DFT results

| crystal | space group | functional | remark | formation energy [eV per atom] |
|---|---|---|---|---|
| InAlN2 | P3m1, #156 | LDA | - | -0.83 |
| MgHg4Se3Te2 | R3m, #160 | PBEsol | - | -0.33 |
| magnesium orthogermanate (Mg2GeO4) | P-3m1, #164 | PBEsol | - | -2.34 |
| Li2MnC2O6 | P2_1/c, #14 | PBE+U | - | -2.11 |
| In2AlPSb2 | Imm2, #44 | TPSS | doubtful: it includes the strain energy of another functional's geometry | -0.12 |
| Cu5Pt3 | P-6m2 | PBE | - | 0.06 |
| NiCu5 | C2/m, #12 | r2SCAN | doubtful: it includes the strain energy of another functional's geometry | 0.02 |
| TiMoCN | R3m | PET-MAD-S 1.6 (machine-learned potential) | - | -0.89 |
| magnesium silicon arsenide (MgSiAs2) | Pna2_1, #33 | PET-OMat-S (machine-learned potential) | - | -0.30 |
| Ni12Ga3Sn | P4/mmm, #123 | PBE | - | -0.25 |
| CdZn3Se4 | P3m1, #156 | r2SCAN | doubtful: it includes the strain energy of another functional's geometry | -0.80 |
| SnZnTe2 | R3m | rev-vdW-DF2 | - | -0.25 |
| MnNiC2O6 | R-3, #148 | vdW-DF-cx | doubtful: it includes the strain energy of another functional's geometry | -1.46 |
| Sr2RuSnO6 | P4/mbm, #127 | PBEsol | - | -2.11 |
| BaLaLi10 | Pmmm | PBEsol | - | 0.12 |
| ScYAl4N6 | Cm, #8 | PBE | doubtful: it includes the strain energy of another functional's geometry | -1.44 |